HSE06 + transition-state theory with a kT/h prefactor run on an O vacancy near the interface of amorphous SiO2 on amorphous InGaZnO4, 1.2 Å into the amorphous InGaZnO4 from interface 2, total charge +1, reaction: H in the O vacancy → the vacancy + H on a nearby anion (remark: one path at one site in one model; the products have a lower arrangement; not checked against measurements) finished: log10 of the zero-point-corrected reverse rate per second (at 125 °C) = 3.4, log10 of the zero-point-corrected reverse rate per second (at 400 °C) = 7.5
HSE06 + transition-state theory with a kT/h prefactor run on dangling bond on a silicon atom with two nitrogen and one oxygen nearest neighbors, in the vicinity of the Si2N2O/Si(001) interface, 3.5 Å into the amorphous Si2N2O from interface 1, total charge 0, reaction: Si-H + HF → Si-F + H2 (remark: one path at one site in one model; the products have a lower arrangement; not checked against measurements) finished: log10 of the zero-point-corrected reverse rate per second (at 125 °C) = -10.3, log10 of the zero-point-corrected reverse rate per second (at 400 °C) = -0.6
HSE06 + transition-state theory with a kT/h prefactor run on dangling bond on a silicon atom with two nitrogen and one oxygen nearest neighbors, in the vicinity of the Si4O5N2/Si(001) interface, 1.9 Å into the amorphous Si4O5N2 from interface 1, total charge 0, reaction: Si• + H2O → Si-OH + H (remark: one path at one site in one model; an end point may not be fully relaxed; more than one step, with one saddle converged; not checked against measurements) finished: log10 of the zero-point-corrected reverse rate per second (at 125 °C) = 3.6, log10 of the zero-point-corrected reverse rate per second (at 400 °C) = 7.7
r²SCAN+rVV10 + transition-state theory with a kT/h prefactor run on O vacancy in the vicinity of the a-In2O3/a-HfO2 interface, 2.4 Å into the amorphous In2O3 from interface 1, total charge 0, reaction: the O vacancy + H2 → 2 H on its cations (remark: one path at one site in one model; a route with other bond changes is lower; may include a change elsewhere in the stack; not checked against measurements) finished: log10 of the zero-point-corrected reverse rate per second (at 125 °C) = 1.2, log10 of the zero-point-corrected reverse rate per second (at 400 °C) = 6.2
RPBE + transition-state theory with a kT/h prefactor run on near-interface Si dangling bond backed by three Si, HfO2 on Si(001), 0.6 Å into the Si from interface 1, the upper (001) face of Si against HfO2, total charge 0, reaction: Si-H → bare Si + H in a nearby bond (remark: one path at one site in one model; the products have a lower arrangement; the same calculation in HSE06 missed its lab check) finished: log10 of the zero-point-corrected reverse rate per second (at 125 °C) = 7.7, log10 of the zero-point-corrected reverse rate per second (at 400 °C) = 10.1
RPBE + transition-state theory with a kT/h prefactor run on O vacancy close to the o-Hf0.5Zr0.5O2(100)/a-SiO2 heterointerface, 0.3 Å into the orthorhombic Hf0.5Zr0.5O2 from interface 1, total charge 0, reaction: the O vacancy + H2 → 2 H on its cations (remark: one path at one site in one model; the bonds that change differ from those named; not checked against measurements) finished: log10 of the zero-point-corrected reverse rate per second (at 125 °C) = -6.8, log10 of the zero-point-corrected reverse rate per second (at 400 °C) = 1.5
HSE06 + transition-state theory with a kT/h prefactor run on dangling bond on a Ga atom back-bonded to two As and one O, near the interface between Al2O3 and GaAs(001) terminated by Ga, 0.5 Å into the GaAs from interface 2, the lower cation-terminated (001) face of GaAs against Al2O3, total charge 0, reaction: Ga• + H2O → Ga-OH + H (remark: one path at one site in one model; the released atom ends up bonded, not free; the products have a lower arrangement; not checked against measurements) finished: log10 of the zero-point-corrected reverse rate per second (at 125 °C) = 6.8, log10 of the zero-point-corrected reverse rate per second (at 400 °C) = 9.5
r²SCAN + transition-state theory with a kT/h prefactor run on normal C-C bond near the interface between SiO2 and the polar faces of 4H-SiC (model 4), 1.1 Å into the 4H-SiC from interface 1, the Si face, (0001), of 4H-SiC against SiO2, total charge +1, reaction: among the atoms of C-H-C, a step that breaks C-H and forms C-C and O-H (remark: one path at one site in one model; a more direct path may be much lower; the products have a lower arrangement; not checked against measurements) finished: log10 of the zero-point-corrected reverse rate per second (at 125 °C) = -1.9, log10 of the zero-point-corrected reverse rate per second (at 400 °C) = 4.4
HISS + transition-state theory with a kT/h prefactor run on O vacancy in the vicinity of the a-InGaZn4O7/a-HfO2 interface, 1.8 Å into the amorphous InGaZn4O7 from interface 1, total charge +2, reaction: H in the O vacancy + H on a nearby anion → the vacancy + H2 (remark: one path at one site in one model; not checked against measurements) finished: log10 of the zero-point-corrected reverse rate per second (at 125 °C) = 10.3, log10 of the zero-point-corrected reverse rate per second (at 400 °C) = 11.6
RPBE + transition-state theory with a kT/h prefactor run on •Si≡O3 defect near the interface of SiO2 on Si-strained Si0.75Ge0.25(001), 3.6 Å into the amorphous SiO2 from interface 2, total charge 0, reaction: Si-H + H2O → Si-OH + H2 (remark: one path at one site in one model; the products have a lower arrangement; not checked against measurements) finished: log10 of the zero-point-corrected reverse rate per second (at 125 °C) = -10.1, log10 of the zero-point-corrected reverse rate per second (at 400 °C) = -0.5
r²SCAN + transition-state theory with a kT/h prefactor run on O vacancy in the vicinity of the a-InGa3Zn2O8/a-HfO2 interface, 1.0 Å into the amorphous HfO2 from interface 1, total charge 0, reaction: the O vacancy + H2 → 2 H on its cations (remark: one path at one site in one model; the H2 is bound to the site; not checked against measurements) finished: log10 of the zero-point-corrected reverse rate per second (at 125 °C) = -6.4, log10 of the zero-point-corrected reverse rate per second (at 400 °C) = 1.7
r²SCAN + transition-state theory with a kT/h prefactor run on Si dangling bond back-bonded to two Si and one O near the interface of the HfO2/SiO2/Si(001) stack, 0.6 Å into the Si from interface 1, the upper (001) face of Si against SiO2, total charge +1, reaction: Si-H + H on an anion → bare Si + H2 (remark: one path at one site in one model; the same calculation in HSE06 missed its lab check) finished: log10 of the zero-point-corrected reverse rate per second (at 125 °C) = 9.2, log10 of the zero-point-corrected reverse rate per second (at 400 °C) = 10.9
r²SCAN + transition-state theory with a kT/h prefactor run on regular Si-O bond near the interface of HfO2/SiO2 on Si0.75Ge0.25(001) strained to Si, 0.5 Å into the amorphous SiO2 from interface 1, the upper (001) face of Si0.75Ge0.25 against SiO2, total charge 0, reaction: Si-O + H2 → Si-H + H-O (remark: one path at one site in one model; may include a change elsewhere in the stack; not checked against measurements) finished: log10 of the zero-point-corrected reverse rate per second (at 125 °C) = 3.3, log10 of the zero-point-corrected reverse rate per second (at 400 °C) = 7.5
r²SCAN + transition-state theory with a kT/h prefactor run on a Ge dangling bond (backed by two Ge and one O) near the interface of GeO2 on Ge(001), 0.9 Å into the Ge from interface 1, total charge 0, reaction: Ge-H + H′2 → Ge-H′ + HH′ (remark: one path at one site in one model; an end point may not be fully relaxed; more than one step, with one saddle converged; the path dips below its end; not checked against measurements) finished: log10 of the zero-point-corrected reverse rate per second (at 125 °C) = -20.4, log10 of the zero-point-corrected reverse rate per second (at 400 °C) = -6.5
r²SCAN + transition-state theory with a kT/h prefactor run on an N dangling bond (backed by two Si) near the interface of Si3N4 on the polar faces of Al0.25Ga0.75N, 2.4 Å into the amorphous Si3N4 from interface 2, the N face, (000-1), of Al0.25Ga0.75N against Si3N4, total charge 0, reaction: N• + H2 → N-H + H (remark: one path at one site in one model; an end point may not be fully relaxed; the end differs between HSE06 and r2SCAN; not checked against measurements) finished: log10 of the zero-point-corrected reverse rate per second (at 125 °C) = 4.3, log10 of the zero-point-corrected reverse rate per second (at 400 °C) = 8.0
LC-ωPBE + transition-state theory with a kT/h prefactor run on N dangling bond bonded to three Ga in the HfO₂/GaN(0001) interfacial region, 1.1 Å into the GaN from interface 2, the N face, (000-1), of GaN against HfO2, total charge 0, reaction: N• + H2 → N-H + H (remark: one path at one site in one model; the released atom ends up bonded, not free; may include a change elsewhere in the stack; not checked against measurements) finished: log10 of the zero-point-corrected reverse rate per second (at 125 °C) = -4.1, log10 of the zero-point-corrected reverse rate per second (at 400 °C) = 3.1